Simulation summary

Sn2GeSi (space group Pmm2), at 0.5 GPa | optB88-vdW | N(E) within ~0.2 eV of EF: 0.065 states/eV per atom
Au2CuAsSe4 (space group I-42m, tetragonal) | rVV10 | N(E) within ~0.2 eV of EF: 0.521 states/eV per atom